## Hf2SeS5 (Pm)
HSE06+D3 results
formation energy from the elements: -1.38 eV/atom